Calculated properties

## Ag2Bi2SeTe3 (space group C2/m, No. 12)
r2SCAN results
average Bi-site bond length (4 nearest neighbors): 3.063 angstrom

## Zr2VB4 (space group Immm, No. 71), lattice fixed to that of Ta2VB4
r2SCAN results
mean nearest-neighbour distance: 1.969 angstrom
average Zr-site bond length (7 nearest neighbors): 2.425 angstrom

## Ta2CdCl6 (space group C2/m, No. 12)
HSE06+D3(BJ) results
volume per atom: 23 Å³/atom

## Ti2CoAl8 (space group P4/mmm, No. 123)
r2SCAN results
ρ(300 K): 18 micro-ohm cm